Simulation summary

amorphous HfO₂ surface with an OH density of 6.7 nm⁻², reaction O-[C3H9Si]* + ZrCl4 → O-ZrCl3* + [C3H9Si]Cl at a full inhibitor layer of (dimethylamino)trimethylsilane (bound by SiMe3(NMe2) + H* → SiC3H9* + C2H7N; 2.5 per nm²), supercell area 1.19 nm², p_gas = 10 Pa by transition-state theory on ωB97M-V//r²SCAN+rVV10 (remark: not checked against measurements; one patch of a glass that a learned potential made; with estimated vibrations) -> log10 of the rate constant of the reaction from the adsorbed state in s⁻¹ (250 °C) 1.6
OH-terminated wurtzite ZnO(0001) with a bridging hydroxyl density of 5.6 nm⁻², reaction HfCl4 → HfCl3* + Cl* at a full inhibitor layer of (dimethylamino)trimethylsilane (bound by SiMe3(NMe2) + H* → SiC3H9* + C2H7N; 2.8 per nm²), supercell area 1.44 nm², p_gas = 10 Pa by transition-state theory on HSE06-D3(BJ)//r²SCAN+rVV10 (remark: not checked against measurements; the polar slab has an unscreened field; with estimated vibrations) -> log10 of the rate constant of the reaction from the adsorbed state in s⁻¹ (250 °C) 1.6
amorphous SiO₂ surface with an OH density of 4.1 nm⁻², reaction O-[C10H23Si]* + Hf(NMe2)4 → O-Hf(NMe2)3* + [C10H23Si]NMe2 (Hf(NMe2)4 = tetrakis(dimethylamido)hafnium) at a full inhibitor layer of (dimethylamino)dimethyl(octyl)silane (bound by SiMe2(nOct)(NMe2) + H* → SiC10H23* + C2H7N; 2.8 per nm²), supercell area 1.45 nm², p_gas = 10 Pa by transition-state theory on optB88-vdW//r²SCAN+rVV10 (remark: not checked against measurements; one patch of a glass that a learned potential made; the slab has a lower form; with estimated vibrations) -> log10 of the rate constant of the reaction from the adsorbed state in s⁻¹ (250 °C) -19.5
amorphous WO3 with 4.1 OH per nm² (a model of tungsten's native oxide), reaction MoCl5 → MoCl4* + Cl* at a full inhibitor layer of ethanol (bound by EtOH + OH* → C2H5O* + H2O; 3.4 per nm²), less one molecule per cell,, 1.46 nm² cell, gas at 10 Pa by transition-state theory on HSE06-D3(BJ)//r²SCAN+rVV10 (remark: not checked against measurements; a lower path may exist; one patch of a glass that a learned potential made; the top may be a constrained point on the way into the layer; with estimated vibrations) -> log10 of the rate constant of the reaction from the adsorbed state in s⁻¹ (400 °C) 10.3
bare Pnma-NiSi(010) (b < a, c), reaction RuCp2 → Ru(C5H5)* + C5H5* (RuCp2 = bis(cyclopentadienyl)ruthenium), supercell area 1.13 nm², p_gas = 10 Pa by transition-state theory on optB88-vdW//r²SCAN+rVV10 (remark: r2SCAN+rVV10 missed its lab check on sticking probabilities; a higher saddle may lie on the way; a structure isn't fully relaxed; crowded by its periodic images; the adsorbed molecule has a nearly broken bond; the path was followed in a higher electronic state; the slab has a lower form) -> log10 of the rate constant of the reaction from the adsorbed state in s⁻¹ (250 °C) -0.5
amorphous Al2O3 with 7.2 OH per nm², reaction O-H* + MoCl5 → O-MoCl4* + HCl at a full inhibitor layer of trimethoxy(phenyl)silane (bound by SiPh(OMe)3 + H* → SiC8H11O2* + CH4O; 1.8 per nm²), 1.11 nm² cell, gas at 10 Pa by transition-state theory on rev-vdW-DF2//r²SCAN+rVV10 (remark: not checked against measurements; one patch of a glass that a learned potential made; the slab has a lower form; with estimated vibrations) -> log10 of the rate constant of the reaction from the adsorbed state in s⁻¹ (400 °C) 3.8
Ru(0001) with a (2×2) overlayer of 0.25 ML O in hcp hollow sites, reaction [C6H6N]H* + Ru(EtCp)2 → [C6H6N]Ru(EtCp)* + EtCpH (Ru(EtCp)2 = bis(ethylcyclopentadienyl)ruthenium) at a full inhibitor layer of aniline (bound by aniline → C6H6N* + ½ H2; 4.0 per nm²), supercell area 1.76 nm², p_gas = 10 Pa by transition-state theory on rev-vdW-DF2//r²SCAN+rVV10 (remark: not checked against measurements; from a constrained structure, not a true saddle; with estimated vibrations) -> log10 of the rate constant of the reaction from the adsorbed state in s⁻¹ (250 °C) -36.2
clean (110) facet of W, reaction [C2H3O2]* + HfCp(OMe)3 → OMe* + [C2H3O2]Hf(C5H5)(OMe)2* (HfCp(OMe)3 = (cyclopentadienyl)trimethoxohafnium) at a full inhibitor layer of acetic acid (bound by AcOH → C2H3O2* + ½ H2; 7.4 per nm²), less one molecule per cell,, supercell area 1.48 nm², p_gas = 10 Pa by transition-state theory on rev-vdW-DF2//r²SCAN+rVV10 (remark: not checked against measurements; from a constrained structure, not a true saddle; with estimated vibrations) -> log10 of the rate constant of the reaction from the adsorbed state in s⁻¹ (250 °C) -40.9
a-Si₃N₄ slab terminated by NH₂ (4.3 nm⁻²) and NH (4.3 nm⁻²), reaction N-H* + Ru(EtCp)2 → N-Ru(EtCp)* + EtCpH (Ru(EtCp)2 = bis(ethylcyclopentadienyl)ruthenium) at a full inhibitor layer of octylphosphonic acid (bound by OctPO3H2 + NH2* → PC8H18O3* + NH3; 4.3 per nm²), less one molecule per cell,, supercell area 1.16 nm², p_gas = 10 Pa by transition-state theory on HSE06-D3(BJ)//r²SCAN+rVV10 (remark: not checked against measurements; from a constrained structure, not a true saddle; its edge-sharing tetrahedra may be unusually reactive; one patch of a glass that a learned potential made; the reference layer relaxed to a lower form; the slab has a lower form; with estimated vibrations) -> log10 of the rate constant of the reaction from the adsorbed state in s⁻¹ (250 °C) -55.7
model of the native oxide film on cobalt, wurtzite CoO(0001) with bridging OH at a surface density of 5.7 nm⁻², reaction Ru(tmm)(CO)3 → Ru(tmm)(CO)2* + CO (Ru(tmm)(CO)3 = tricarbonyl(trimethylenemethane)ruthenium) at a full inhibitor layer of 3-hexyne (bound by hexyne + H* → C6H11*; 2.8 per nm²), supercell area 1.40 nm², p_gas = 10 Pa by transition-state theory on HSE06-D3(BJ)//r²SCAN+rVV10 (remark: not checked against measurements; from a constrained structure, not a true saddle; with estimated vibrations) -> log10 of the rate constant of the reaction from the adsorbed state in s⁻¹ (250 °C) -30.3
clean (110) facet of Cu, reaction HfCl4 → HfCl3* + Cl* at a full inhibitor layer of (dimethylamino)trimethylsilane (bound by SiMe3(NMe2) → SiC5H14N* + ½ H2; 1.9 per nm²), supercell area 1.08 nm², p_gas = 10 Pa by transition-state theory on rev-vdW-DF2//r²SCAN+rVV10 (remark: not checked against measurements; from a constrained structure, not a true saddle; the inhibitors move aside, over an unknown barrier; with estimated vibrations) -> log10 of the rate constant of the reaction from the adsorbed state in s⁻¹ (250 °C) 7.5
clean (111) facet of Ir, reaction [C4H9S]* + MoO2Cl2 → Cl* + [C4H9S]MoO2Cl at a full inhibitor layer of butanethiol (bound by BuSH → C4H9S* + ½ H2; 5.7 per nm²), less one molecule per cell,, supercell area 1.59 nm², p_gas = 10 Pa by transition-state theory on rev-vdW-DF2//r²SCAN+rVV10 (remark: not checked against measurements; from a constrained structure, not a true saddle; the adsorbed precursor is ionized, so this holds only at about one per cell; the products lie above the transition state; the top may be a constrained point on the way into the layer; with estimated vibrations) -> log10 of the rate constant of the reaction from the adsorbed state in s⁻¹ (400 °C) 7.7
rutile SnO₂(110), hydroxylated (terminal OH: 4.7 nm⁻², bridging OH: 4.7 nm⁻²), reaction O-H* + HfCp(NMe2)3 → O-Hf(NMe2)3* + CpH (with further changes of bonds; HfCp(NMe2)3 = (cyclopentadienyl)tris(dimethylamido)hafnium), supercell area 1.29 nm², p_gas = 10 Pa by transition-state theory on HSE06-D3(BJ)//r²SCAN+rVV10 (remark: r2SCAN+rVV10 missed its lab check on sticking probabilities; a higher saddle may lie on the way; a lower path may exist; an electron probably moves on adsorption; sensitive to the slab's thickness; with estimated vibrations) -> log10 of the rate constant of the reaction from the adsorbed state in s⁻¹ (250 °C) 0.6
monoclinic ZrO₂(1̄11), hydroxylated (4.5 bridging OH per nm²), reaction [C5H7O2]* + Zr(NMe2)4 → NMe2* + [C5H7O2]Zr(NMe2)3* (Zr(NMe2)4 = tetrakis(dimethylamido)zirconium) at a full inhibitor layer of acetylacetone (enol) (bound by Hacac + OH* → C5H7O2* + H2O; 3.0 per nm²), supercell area 1.33 nm², p_gas = 10 Pa by transition-state theory on HSE06-D3(BJ)//r²SCAN+rVV10 (remark: not checked against measurements; a higher saddle may lie on the way; an unconfirmed saddle; with estimated vibrations) -> log10 of the rate constant of the reaction from the adsorbed state in s⁻¹ (250 °C) -18.6
clean (100)-oriented TiN surface, reaction Cu(dmap)2 → C10H23CuN2O2* + H* (by C-H scission, with the H going to the surface's N; Cu(dmap)2 = bis(1-dimethylamino-2-propoxo)copper), supercell area 1.78 nm², p_gas = 10 Pa by transition-state theory on optB88-vdW//r²SCAN+rVV10 (remark: r2SCAN+rVV10 missed its lab check on sticking probabilities; the adsorbed molecule has a nearly broken bond; with estimated vibrations) -> log10 of the rate constant of the reaction from the adsorbed state in s⁻¹ (250 °C) -0.6
clean (0001) facet of Co, reaction HfCpCl3 → HfCl3* + C5H5* (HfCpCl3 = trichloro(cyclopentadienyl)hafnium), supercell area 0.84 nm², p_gas = 10 Pa by transition-state theory on optB88-vdW//r²SCAN+rVV10 (remark: r2SCAN+rVV10 missed its lab check on sticking probabilities; from a constrained structure, not a true saddle; with estimated vibrations) -> log10 of the rate constant of the reaction from the adsorbed state in s⁻¹ (250 °C) 5.6
clean (110) facet of Mo, reaction Hf(MeCp)2Me2 → Hf(MeCp)Me2* + MeCp* (Hf(MeCp)2Me2 = dimethylbis(methylcyclopentadienyl)hafnium), supercell area 1.12 nm², p_gas = 10 Pa by transition-state theory on optB88-vdW//r²SCAN+rVV10 (remark: r2SCAN+rVV10 missed its lab check on sticking probabilities; a higher saddle may lie on the way; crowded by its periodic images; the adsorbed molecule has a nearly broken bond; the saddle covers only part of the step; the saddle may be that of another motion; with estimated vibrations) -> log10 of the rate constant of the reaction from the adsorbed state in s⁻¹ (250 °C) 12.1
Si(110):H with one Si–H bond per top-layer atom, reaction Si-H* + MoOCl4 → Si-(MoOCl4·H)*, supercell area 1.25 nm², p_gas = 10 Pa by transition-state theory on optB88-vdW//r²SCAN+rVV10 (remark: r2SCAN+rVV10 missed its lab check on sticking probabilities; an electron probably moves on adsorption; the path was followed in a higher electronic state; with estimated vibrations) -> log10 of the rate constant of the reaction from the adsorbed state in s⁻¹ (250 °C) 3.3
La₂O₃(0001) (hexagonal, hydroxylated, 10.0 OH/nm²), reaction [C4H9S]* + MoO2Cl2 → Cl* + [C4H9S]MoO2Cl at a full inhibitor layer of butanethiol (bound by BuSH + OH* → C4H9S* + H2O; 5.8 per nm²), less one molecule per cell,, supercell area 1.20 nm², p_gas = 10 Pa by transition-state theory on HSE06-D3(BJ)//r²SCAN+rVV10 (remark: not checked against measurements; from a constrained structure, not a true saddle; other bonds change too; the products lie above the transition state; the slab has a lower form; the surface has many forms, and lower ones may exist; with estimated vibrations) -> log10 of the rate constant of the reaction from the adsorbed state in s⁻¹ (400 °C) 11.5, log10 of the reaction probability per collision (400 °C) -1.1
clean TiSi₂(001) with the C54 structure, reaction Hf(NMe2)4 → C8H23HfN4* + H* (by C-H scission; Hf(NMe2)4 = tetrakis(dimethylamido)hafnium) at a full inhibitor layer of butanal (bound by butanal → C4H7O* + H*; 3.8 per nm²), less one molecule per cell,, supercell area 1.57 nm², p_gas = 10 Pa by transition-state theory on r²SCAN+rVV10 (remark: not checked against measurements; the inhibitors move aside, over an unknown barrier; the slab has a lower form; with estimated vibrations) -> log10 of the rate constant of the reaction from the adsorbed state in s⁻¹ (250 °C) -3.7, log10 of the reaction probability per collision (250 °C) -13.2
2×1 reconstruction of the Si₀.₅Ge₀.₅ (100) surface terminated with one hydrogen per dimerized atom, reaction MoO2Cl2 → MoO2Cl2* (in which the surface's Ge-Si bond parts), supercell area 1.22 nm², p_gas = 10 Pa by transition-state theory on rev-vdW-DF2//r²SCAN+rVV10 (remark: this method missed its lab check on sticking probabilities; a spin crossing wasn't calculated; one random arrangement of the alloy; with estimated vibrations) -> log10 of the rate constant of the reaction from the adsorbed state in s⁻¹ (250 °C) 4.0
clean (110) facet of Ta, reaction MoF6 → MoF4* + F* + F* (in which further bonds part too), supercell area 1.23 nm², p_gas = 10 Pa by transition-state theory on rev-vdW-DF2//r²SCAN+rVV10 (remark: this method missed its lab check on sticking probabilities; a higher saddle may lie on the way; a lower path may exist; from a constrained structure, not a true saddle; its electronic state is in doubt; other bonds change too; the adsorbed molecule has a nearly broken bond; the path was followed in a higher electronic state; with estimated vibrations) -> log10 of the rate constant of the reaction from the adsorbed state in s⁻¹ (250 °C) 10.9
clean (111) facet of Pt, reaction [C5H4N]* + Ru(tmm)(CO)3 → [C5H4N]Ru(tmm)(CO)2* + CO (Ru(tmm)(CO)3 = tricarbonyl(trimethylenemethane)ruthenium) at a full inhibitor layer of pyridine (bound by pyridine → C5H4N* + ½ H2; 4.2 per nm²), less one molecule per cell,, supercell area 1.67 nm², p_gas = 10 Pa by transition-state theory on optB88-vdW//r²SCAN+rVV10 (remark: not checked against measurements; from a constrained structure, not a true saddle; with estimated vibrations) -> log10 of the rate constant of the reaction from the adsorbed state in s⁻¹ (250 °C) -26.2
amorphous MoO₃ slab with a surface OH density of 4.1 per nm², modeling the native oxide on molybdenum, reaction Ru(tmm)(CO)3 → Ru(tmm)(CO)2* + CO (Ru(tmm)(CO)3 = tricarbonyl(trimethylenemethane)ruthenium) at a full inhibitor layer of bis(dimethylamino)dimethylsilane (bound by SiMe2(NMe2)2 + H* → SiC4H12N* + C2H7N; 2.0 per nm²), less one molecule per cell,, supercell area 1.46 nm², p_gas = 10 Pa by transition-state theory on optB88-vdW//r²SCAN+rVV10 (remark: not checked against measurements; an unconfirmed saddle; one patch of a glass that a learned potential made; with estimated vibrations) -> log10 of the rate constant of the reaction from the adsorbed state in s⁻¹ (250 °C) -3.7